According to LAK on r2SCAN geometries, an O atom (bonded to 3 In; 2.93 Å from the defect) at an O vacancy holding two H (charge +2; as one H on metal and a hydroxyl; the missing O was bonded to 3 In; nearest metals In at 1.8 Å, In at 2.3 Å, In at 2.3 Å, In at 3.2 Å and In at 3.6 Å) in amorphous In-Ga-Zn oxide (In:Ga:Zn = 10:1:1) (remark: such values missed their lab check; a learned potential made the glass) has a NQCC C_Q for ¹⁷O of 5.43 MHz.